Computed values

Crystal & Space group & Method & Phonon cut-off frequency ν$_{max}$ [cm⁻¹] & Maximum ω$_{LO}$(Γ) [cm⁻¹] & Phonon band centre [cm⁻¹] & Debye temperature from the mean phonon frequency [K] & Maximum phonon gap [cm⁻¹] & Zero-point energy [meV atom⁻¹] \\
\hline
Na$_3$Co(CO$_3$)(PO$_4$) & #4 & r2SCAN+U & 1593 & 1590 & 452 & 866 & 263 & 84.0 \\